Computed values

[r²SCAN] Ca2MnRh3 [R-3m], neutral Mn monovacancy (V_Mn), simulation box of 36 atoms: electronic DOS in a window of about ±0.4 eV centered on the Fermi energy = 0.657 states/eV per atom, spin polarization near E_F = 7.43 %, total spin magnetic moment of the cell = 3.149 μ_B, largest on-site spin moment = 3.643 μ_B
[BEEF-vdW] MgAg3Ga3 [R-3]: electronic DOS in a window of about ±0.4 eV centered on the Fermi energy = 0.245 states/eV per atom
[HSEsol+SOC] In5AlN5As [P1]: electronic DOS in a window of about ±0.4 eV centered on the Fermi energy = 0.053 states/eV per atom
[r²SCAN] Cs2PbPdCl6 [Fm-3m]: electronic DOS in a window of about ±0.4 eV centered on the Fermi energy = 0.366 states/eV per atom
[GGA-PBEsol] InGa2BAs4 [R3m]: electronic DOS in a window of about ±0.4 eV centered on the Fermi energy = 0.050 states/eV per atom
[HSE] Sc3CoAu2 [P4/mmm]: electronic DOS in a window of about ±0.4 eV centered on the Fermi energy = 0.464 states/eV per atom, spin polarization near E_F = 8.12 %, largest on-site spin moment = 1.645 μ_B
[r2SCAN+D3(BJ)] ordered ScSe0.5S0.5 [R3m] (remark: doubtful: the average over energy may be far from the value at the Fermi level itself, and can even change the other way): electronic DOS in a window of about ±0.4 eV centered on the Fermi energy = 0.310 states/eV per atom
[DFT-LDA] W8Ru6CoNi [Cmmm]: electronic DOS in a window of about ±0.4 eV centered on the Fermi energy = 0.835 states/eV per atom
[AM05] Au6Ag [P4/mmm]: electronic DOS in a window of about ±0.4 eV centered on the Fermi energy = 0.248 states/eV per atom
[HSE] Hf3ZrRh2 [P4/mmm]: electronic DOS in a window of about ±0.4 eV centered on the Fermi energy = 0.635 states/eV per atom
[DFT-LDA] fluorite-type PtAl2 [Fm-3m]: electronic DOS in a window of about ±0.4 eV centered on the Fermi energy = 0.387 states/eV per atom
[HSE] Ta6VMo5C2N6 [P4mm], intermediate defect pair: electronic DOS in a window of about ±0.4 eV centered on the Fermi energy = 0.357 states/eV per atom
[r²SCAN] omega-phase Ti: electronic DOS in a window of about ±0.4 eV centered on the Fermi energy = 1.032 states/eV per atom
[HSE] ZrRh5Si [P4/mmm], neutral Rh antisite on the Si site (Rh_Si), simulation box of 28 atoms: electronic DOS in a window of about ±0.4 eV centered on the Fermi energy = 0.656 states/eV per atom
[HSE] Mg5Y [R32]: electronic DOS in a window of about ±0.4 eV centered on the Fermi energy = 0.497 states/eV per atom
[AM05] Mg2Ga [P-62m]: electronic DOS in a window of about ±0.4 eV centered on the Fermi energy = 0.338 states/eV per atom
[HSE12s] Ce4CuPt3In2 [Amm2] (remark: doubtful: the average over energy may be far from the value at the Fermi level itself, and can even change the other way): electronic DOS in a window of about ±0.4 eV centered on the Fermi energy = 0.951 states/eV per atom
[r²SCAN] Ti3FeAl3Si2 [P-62m], Ti-site vanadium, x_V = 16.7% (remark: doubtful: the average over energy may be far from the value at the Fermi level itself, and can even change the other way): electronic DOS in a window of about ±0.4 eV centered on the Fermi energy = 0.674 states/eV per atom
[GGA-PBEsol] CrSnO2 [P63/mmc], neutral Sn-on-Cr antisite, 32-atom cell: electronic DOS in a window of about ±0.4 eV centered on the Fermi energy = 0.154 states/eV per atom, spin polarization near E_F = 14.55 %, total spin magnetic moment of the cell = 20.62 μ_B, largest on-site spin moment = 2.550 μ_B
[GGA-PBEsol] Sc2SnS4 [P4/mmm], S-site N (N_S) (next to 4 Sc and 2 Sn), x_N = 25%: electronic DOS in a window of about ±0.4 eV centered on the Fermi energy = 0.130 states/eV per atom
[TASK] TiPd5Si [P4/mmm], neutral Ti antisite on the Si site (Ti_Si), simulation box of 28 atoms: electronic DOS in a window of about ±0.4 eV centered on the Fermi energy = 0.328 states/eV per atom
[WC] Hf8B5C3 [I4/mmm]: electronic DOS in a window of about ±0.4 eV centered on the Fermi energy = 0.404 states/eV per atom
[r²SCAN] Hf2Zr3C2N3 [Cm], neutral N monovacancy (V_N) (site 2 of 3), simulation box of 30 atoms: electronic DOS in a window of about ±0.4 eV centered on the Fermi energy = 0.261 states/eV per atom
[HSE] MgFeCr4O8 [Imm2], neutral O monovacancy (V_O) (site 2 of 4), simulation box of 28 atoms: electronic DOS in a window of about ±0.4 eV centered on the Fermi energy = 0.000 states/eV per atom, total spin magnetic moment of the cell = 8 μ_B, largest on-site spin moment = 3.457 μ_B